Simulation summary

Q: What does B3LYP-D4/C-PCM with 12 explicit outer waters give for [Ni(OH)$_{4}$(H$_{2}$O)]2- in aqueous media (square pyramidal, triplet)?
A: The mean Ni–O(hydroxido) bond length is 2.028 Å, the mean Ni–O(H2O) bond length is 2.187 Å, the number of hydrogen bonds donated to outer-sphere water molecules is 3 and the number of H-bonds accepted from outer-shell waters is 9.

Task: estimate the r²SCAN+rVV10//rev-vdW-DF2 result for the reaction Mo((CH3)3CN)2(N(CH3)2)2* → Mo(CH3C(CH2)(CH3)N)((CH3)3CN)(N(CH3)2)2* + H* on Mo(110) precovered with 1.1 (CH3)3CN per nm² (A = 1.75 nm²) (remark: the same calculation in rev-vdW-DF2 missed its lab check on clean surfaces' barriers).
Answer: TS energy vs. gas-phase reactant -3.99 eV and transition-state energy relative to that on the clean surface, both referenced to the gas phase 0.48 eV

Task: estimate the PBEsol result for polar orthorhombic (Pca21) Hf0.5Zr0.5O2 with In on 3.12% of the cation sites and Ta on 3.12% of the cation sites (stress-free, one quasi-random Hf15Zr15InTaO64 cell, single domain, axis 1 the long one and 3 along the polarization as counted from fluorite) (remark: not checked against measurements).
Answer: piezoelectric tensor component d$_{33}$ -2.2 pm/V, piezoelectric tensor component d$_{31}$ -3.1 pm/V, piezoelectric tensor component d$_{32}$ -2.2 pm/V, piezoelectric tensor component d$_{15}$ -3.0 pm/V, piezoelectric tensor component d$_{24}$ 8.4 pm/V and piezoelectric strain coefficient d33,f of a laterally clamped film, along c -3.90 pm/V

Q: What does PW6B95-D3(BJ)//ωB97X-D3(BJ) give for the gas-phase reaction CoCp(CO)2 + Si(CH3)(OSiH3)3 → Co(CH3)(CO)2 + Si(OSiH3)3(cyclo[CHCHCHCHCH]) (second reactant: a molecular model of a methyl; surface modeled: a low-k organosilicate) (remark: not checked against measurements)?
A: The enthalpy of the singlet transition state for step 2 of 2 relative to the separated reactants at 298 K is 259.3 kJ/mol.

Q: What does DD-PBE0 on HSE06 geometries give for a Pt-on-Si substitution in low quartz (SiO$_{2}$) (charge 0, spin 1, about C2 symmetry, nucleus: Si with 4 O at 1.60 to 1.62 Å, 3.3 Å from the atom with the most spin, mean of 2 alike)?
A: The Voronoi atomic spin population ρ is 0.003 electrons.

Q: What does HISS give for amorphous Ga$_{2}$O$_{3}$ containing an O_i defect (remark: a learned potential made the glass; not checked against measurements, and a related check on crystals missed)?
A: The site-to-site variation (standard deviation) of the 0/-2 defect level is 0.23 eV and the site-to-site standard deviation of the charge transition level ε(0/-2) relative to the VBM is 0.28 eV.

Q: What does HSE06 give for Fe on Si's site in diamond cubic Si in Fd-3m (charge +1, spin 3/2, about Cs symmetry, nucleus: Si with 4 Si at 2.35 to 2.38 Å, 3.92 Å from the atom with the most spin) (remark: not fully relaxed; may be spin-contaminated; not a gapped ground state in this method; sensitive to the k-mesh; the isotropic part lacks core polarization)?
A: The ²⁹Si Fermi contact term is -6.12 MHz and the b(²⁹Si) (A∥ = a + 2b) is -0.67 MHz.

Task: estimate the r²SCAN+rVV10 result for a free-standing (01-12) film of 8 cation layers cut from α (corundum, R-3c) Al2O3 (indexed on a 4.8 × 4.8 × 13.0 Å cell, with 2 HF taken up on each face per 24 Å² cell) (remark: not checked against measurements).
Answer: deviation of the cation interplanar spacing d_1,2 from its bulk value (planes indexed from the surface, averaged over the two film surfaces) 6.5 %, deviation of the cation interplanar spacing d_2,3 from its bulk value (planes indexed from the surface, averaged over the two film surfaces) -1.4 %, deviation of the cation interplanar spacing d_3,4 from its bulk value (planes indexed from the surface, averaged over the two film surfaces) 0.7 % and deviation of the cation interplanar spacing d_4,5 from its bulk value (planes indexed from the surface, averaged over the two film surfaces) -0.1 %

Task: estimate the r²SCAN result for an O atom (neighbours Zn at 1.91 Å (which has 3 O), In at 2.07 Å (5 O), In at 2.15 Å (3 O); 2.88 Å from the defect) at an O vacancy holding one H (charge 0; as H on metal; the missing O was bonded to 2 In, 1 Ga and 1 Zn; nearest metals Zn at 2.0 Å, Ga at 2.2 Å, In at 2.6 Å, In at 2.9 Å and Ga at 3.2 Å) in amorphous InGaZnO4 of low density (4.75 g/cm³) (remark: a learned potential made the glass; this form is never the stable one in HSE06).
Answer: s-projected atomic spin population (PAW sphere) 0.014 electrons and atomic p spin population (PAW sphere) 0.044 electrons

Task: estimate the LAK on r²SCAN geometries result for an O atom (bonded to 1 In, 1 Ga and 2 Zn at 2.06 to 2.14 Å) in amorphous In-Ga-Zn oxide (In:Ga:Zn = 1:1:2) (defect-free, quenched sample 3) (remark: such values missed their lab check; a learned potential made the glass).
Answer: ¹⁷O QCC (C_Q) 1.55 MHz

Task: estimate the rev-vdW-DF2 result for the loss of one H atom from adsorbed CH$_{2}$CHCHCH$_{2}$ to the Rh(111) surface, leaving CH$_{2}$CHCHCH* and H*.
Answer: carbon-hydrogen distance in the activated complex (bond being broken) 1.59 Å, imaginary frequency of the transition state (magnitude, rigid slab) 815 cm^-1, net atomic Bader charges summed over the adsorbate in the transition state -0.22 e and ΔZPE‡ (forward) -0.16 eV

Q: What does scalar-relativistic r²SCAN give for an isolated pair of neutral Hf and Os atoms (lowest electronic state found, relative to the separate atoms) (remark: not checked against measurements; lacks spin-orbit coupling, which matters here)?
A: The interatomic potential at 1.8 Å is -2.959 eV and the interatomic potential at 2 Å is -5.063 eV.

Q: What does r²SCAN give for a free-standing 3.07 nm thick (111) film of CoSi2 in Fm-3m (30 atomic layers, both faces Si-terminated and cut 0.77 Å above the next Co layer, with 8.2 F atoms/nm² adsorbed in an ordered layer on the top face, 300 K, current along [10-1], by projection on atomic spheres)?
A: The fraction of the ballistic conductance carried by layer 24 from the top (Si) is 1.1 %, the fraction of the ballistic conductance carried by layer 25 from the top (Si) is 1.2 %, the fraction of the ballistic conductance carried by layer 26 from the top (Co) is 8.2 %, the fraction of the ballistic conductance carried by layer 27 from the top (Si) is 1.1 %, the fraction of the ballistic conductance carried by layer 28 from the top (Si) is 1.4 % and the fraction of the ballistic conductance carried by layer 29 from the top (Co) is 10.7 %.

Q: What does r²SCAN give for an O atom (bonded to 3 In; 2.65 Å from the defect) at interstitial H (charge +1; as a hydroxyl; nearest metals In at 2.6 Å, In at 2.6 Å, In at 2.7 Å, In at 3.1 Å and In at 3.3 Å) in In$_{2}$O$_{3}$ in the amorphous phase (remark: not checked against measurements; a learned potential made the glass; without the cell's charged background, about 0.2 eV higher per unit of positive charge; with the core hole its sign may differ)?
A: The O 1s binding energy shift without final-state effects, relative to the O average in the defect-free film is 0.00 eV and the O 1s binding energy shift in the initial-state approximation, relative to the same atom without the defect is 0.12 eV.

Task: estimate the CCSD(T)//ωB97X-D3(BJ) result for the polar dissociation of an isolated NiOBr molecule to NiBr⁺ and O⁻ by electron impact (remark: not checked against measurements; a ground state's spin is unsure).
Answer: thermodynamic energy threshold E$_{thr}$ at 0 K 11.13 eV

Q: What does r²SCAN+rVV10 on rescaled rev-vdW-DF2 geometries give for Co/Si-terminated CoSi(100) with one Co atom 4.3 Å below the surface replaced by Ti (remark: the same calculation in rev-vdW-DF2 missed its lab check on pure metals; the slab may have a lower magnetic state; the clean slab may be magnetic)?
A: The Ti-for-Co substitutional energy E$_{subst}$ (reference states: pure solid Ti, pure ferromagnetic solid Co) is 1.53 eV.